{"compound": "Cu3Hg2Be2Ga3Te10", "space_group": "C2", "system": "interstitial H", "method": "the study of a defect (r²SCAN+rVV10, against HSE06's band edges)", "defect's formation energy in mid-gap, under the growth that favours it [eV]": 1.73}